DFT results

orthorhombic BaGeO3(001) deposited on orthorhombic InGaN2(110) [wurtzite (10-10)]
functional: r2SCAN+rVV10 with HSE06 band edges
valence band lineup (film measured from the substrate): -2.40 eV
conduction band lineup (film measured from the substrate): 1.51 eV

tetragonal SnO2(101) with an orthorhombic TaVO5(100) overlayer
functional: r2SCAN+rVV10
work per unit area to separate the interface into two free surfaces: 1.10 J m-2
shortest distance across the interface: 1.95 Å
interfacial dipole energy: 0.475 eV